First-principles data

Q: What does r²SCAN+rVV10 give for LiTlZn2Se4 (I-42m)?
A: The net magnetic moment μ is 0.00 μB/atom.

Task: estimate the GGA-PBE result for La2MnI (P-6m2).
Answer: net magnetic moment μ 0.87 μB/atom